crystal & space group & case & theory & remark & result \\
\hline
HoRh3C & Pm-3m & holes & r2SCAN with spin–orbit coupling & The undoped crystal's own electrons and holes change the coefficient by 10 μV/K or more up to 10²⁰ per cm³ at 300 K, up to 10²¹ at 600 K and up to 10²¹ at 900 K, and the second set's often at heavier doping and lower temperature too. Those values, of which some even have their sign reversed, hang on the overlap, and on giving electrons and holes the same relaxation time. r2SCAN can close a real gap. In the DFT code and without spin-orbit coupling, HSE06 gives these bands no gap & absolute Seebeck coefficient S(T = 900 K) at doping level N = 1e+18 cm⁻³ -5 μV/K; absolute Seebeck coefficient S(T = 900 K) at doping level N = 1e+19 cm⁻³ -5 μV/K; absolute Seebeck coefficient S(T = 900 K) at doping level N = 1e+20 cm⁻³ -1 μV/K; absolute Seebeck coefficient S(T = 900 K) at doping level N = 1e+21 cm⁻³ 35 μV/K \\
AgZnGaS3 & Cm & electrons & HSE06 with spin–orbit coupling & - & absolute Seebeck coefficient S(T = 900 K) at doping level N = 1e+18 cm⁻³ -438 μV/K; absolute Seebeck coefficient S(T = 900 K) at doping level N = 1e+19 cm⁻³ -246 μV/K; absolute Seebeck coefficient S(T = 900 K) at doping level N = 1e+20 cm⁻³ -95 μV/K \\
Y2AgCuO4 & P-6m2 & electrons & r2SCAN with spin–orbit coupling & - & absolute Seebeck coefficient S(T = 900 K) at doping level N = 1e+18 cm⁻³ -643 μV/K; absolute Seebeck coefficient S(T = 900 K) at doping level N = 1e+19 cm⁻³ -445 μV/K; absolute Seebeck coefficient S(T = 900 K) at doping level N = 1e+20 cm⁻³ -253 μV/K; absolute Seebeck coefficient S(T = 900 K) at doping level N = 1e+21 cm⁻³ -104 μV/K \\
Sr2PdZrO6 & P21/c & holes & HSE06 with spin–orbit coupling & - & absolute Seebeck coefficient S(T = 900 K) at doping level N = 1e+18 cm⁻³ 868 μV/K; absolute Seebeck coefficient S(T = 900 K) at doping level N = 1e+19 cm⁻³ 669 μV/K; absolute Seebeck coefficient S(T = 900 K) at doping level N = 1e+20 cm⁻³ 471 μV/K; absolute Seebeck coefficient S(T = 900 K) at doping level N = 1e+21 cm⁻³ 273 μV/K \\
ordered Zr0.5Ti0.5O2 & P1 & holes & HSE06 with spin–orbit coupling & - & absolute Seebeck coefficient S(T = 900 K) at doping level N = 1e+18 cm⁻³ 808 μV/K; absolute Seebeck coefficient S(T = 900 K) at doping level N = 1e+19 cm⁻³ 610 μV/K; absolute Seebeck coefficient S(T = 900 K) at doping level N = 1e+20 cm⁻³ 412 μV/K; absolute Seebeck coefficient S(T = 900 K) at doping level N = 1e+21 cm⁻³ 224 μV/K \\
RbAu3Se2 & P-3m1 & holes & r2SCAN with spin–orbit coupling & - & absolute Seebeck coefficient S(T = 900 K) at doping level N = 1e+18 cm⁻³ 625 μV/K; absolute Seebeck coefficient S(T = 900 K) at doping level N = 1e+19 cm⁻³ 428 μV/K; absolute Seebeck coefficient S(T = 900 K) at doping level N = 1e+20 cm⁻³ 241 μV/K; absolute Seebeck coefficient S(T = 900 K) at doping level N = 1e+21 cm⁻³ 96 μV/K \\
zinc cyanamide & R-3m & holes & HSE06 with spin–orbit coupling & - & absolute Seebeck coefficient S(T = 900 K) at doping level N = 1e+18 cm⁻³ 822 μV/K; absolute Seebeck coefficient S(T = 900 K) at doping level N = 1e+19 cm⁻³ 624 μV/K; absolute Seebeck coefficient S(T = 900 K) at doping level N = 1e+20 cm⁻³ 425 μV/K; absolute Seebeck coefficient S(T = 900 K) at doping level N = 1e+21 cm⁻³ 227 μV/K \\
SrBi2B4O10 & P-1 & holes & HSE06 with spin–orbit coupling & - & absolute Seebeck coefficient S(T = 900 K) at doping level N = 1e+18 cm⁻³ 762 μV/K; absolute Seebeck coefficient S(T = 900 K) at doping level N = 1e+19 cm⁻³ 563 μV/K; absolute Seebeck coefficient S(T = 900 K) at doping level N = 1e+20 cm⁻³ 364 μV/K; absolute Seebeck coefficient S(T = 900 K) at doping level N = 1e+21 cm⁻³ 163 μV/K \\
Sr7H12Br2 & P-6 & electrons & r2SCAN with spin–orbit coupling & - & absolute Seebeck coefficient S(T = 900 K) at doping level N = 1e+18 cm⁻³ -808 μV/K; absolute Seebeck coefficient S(T = 900 K) at doping level N = 1e+19 cm⁻³ -610 μV/K; absolute Seebeck coefficient S(T = 900 K) at doping level N = 1e+20 cm⁻³ -412 μV/K; absolute Seebeck coefficient S(T = 900 K) at doping level N = 1e+21 cm⁻³ -216 μV/K \\
gamma-zinc orthophosphate & P21/c & holes & r2SCAN with spin–orbit coupling & - & absolute Seebeck coefficient S(T = 900 K) at doping level N = 1e+18 cm⁻³ 793 μV/K; absolute Seebeck coefficient S(T = 900 K) at doping level N = 1e+19 cm⁻³ 595 μV/K; absolute Seebeck coefficient S(T = 900 K) at doping level N = 1e+20 cm⁻³ 397 μV/K; absolute Seebeck coefficient S(T = 900 K) at doping level N = 1e+21 cm⁻³ 204 μV/K \\
SrIr2B2 & Fddd & electrons & r2SCAN with spin–orbit coupling & The undoped crystal's own electrons and holes change the coefficient by 10 μV/K or more up to 10²¹ per cm³ at 300 K, up to 10²¹ at 600 K and up to 10²¹ at 900 K, and the second set's often at heavier doping and lower temperature too. Those values, of which some even have their sign reversed, hang on the overlap, and on giving electrons and holes the same relaxation time. r2SCAN can close a real gap. HSE06 gives these bands no gap & absolute Seebeck coefficient S(T = 900 K) at doping level N = 1e+18 cm⁻³ 33 μV/K; absolute Seebeck coefficient S(T = 900 K) at doping level N = 1e+19 cm⁻³ 33 μV/K; absolute Seebeck coefficient S(T = 900 K) at doping level N = 1e+20 cm⁻³ 32 μV/K; absolute Seebeck coefficient S(T = 900 K) at doping level N = 1e+21 cm⁻³ 11 μV/K \\
In3AsSe3 & Cm & holes & r2SCAN with spin–orbit coupling & The undoped crystal's own electrons and holes change the coefficient by 10 μV/K or more up to 10¹⁸ per cm³ at 600 K and up to 10¹⁹ at 900 K, and the second set's often at heavier doping and lower temperature too. Those values, of which some even have their sign reversed, hang on the gap, and on giving electrons and holes the same relaxation time. r2SCAN usually makes a gap too narrow. HSE06 gives these bands a gap of 0.91 eV & absolute Seebeck coefficient S(T = 900 K) at doping level N = 1e+18 cm⁻³ -160 μV/K; absolute Seebeck coefficient S(T = 900 K) at doping level N = 1e+19 cm⁻³ 227 μV/K; absolute Seebeck coefficient S(T = 900 K) at doping level N = 1e+20 cm⁻³ 284 μV/K; absolute Seebeck coefficient S(T = 900 K) at doping level N = 1e+21 cm⁻³ 90 μV/K \\
Cs3(B12H12)Cl & R-3m & electrons & HSE06 with spin–orbit coupling & - & absolute Seebeck coefficient S(T = 900 K) at doping level N = 1e+18 cm⁻³ -552 μV/K; absolute Seebeck coefficient S(T = 900 K) at doping level N = 1e+19 cm⁻³ -357 μV/K; absolute Seebeck coefficient S(T = 900 K) at doping level N = 1e+20 cm⁻³ -185 μV/K; absolute Seebeck coefficient S(T = 900 K) at doping level N = 1e+21 cm⁻³ -82 μV/K \\
TmMgSn & I4/mmm & holes & DFT-HSE06 & - & absolute Seebeck coefficient S(T = 900 K) at doping level N = 1e+18 cm⁻³ -1 μV/K; absolute Seebeck coefficient S(T = 900 K) at doping level N = 1e+19 cm⁻³ -1 μV/K; absolute Seebeck coefficient S(T = 900 K) at doping level N = 1e+20 cm⁻³ -1 μV/K; absolute Seebeck coefficient S(T = 900 K) at doping level N = 1e+21 cm⁻³ 1 μV/K \\
magnesium metasilicate & Pbcn & electrons & r2SCAN with spin–orbit coupling & - & absolute Seebeck coefficient S(T = 900 K) at doping level N = 1e+18 cm⁻³ -532 μV/K; absolute Seebeck coefficient S(T = 900 K) at doping level N = 1e+19 cm⁻³ -336 μV/K; absolute Seebeck coefficient S(T = 900 K) at doping level N = 1e+20 cm⁻³ -154 μV/K \\
potassium nitrate-III & - & electrons & HSE06 with spin–orbit coupling & - & absolute Seebeck coefficient S(T = 900 K) at doping level N = 1e+18 cm⁻³ -768 μV/K; absolute Seebeck coefficient S(T = 900 K) at doping level N = 1e+19 cm⁻³ -570 μV/K; absolute Seebeck coefficient S(T = 900 K) at doping level N = 1e+20 cm⁻³ -372 μV/K; absolute Seebeck coefficient S(T = 900 K) at doping level N = 1e+21 cm⁻³ -181 μV/K \\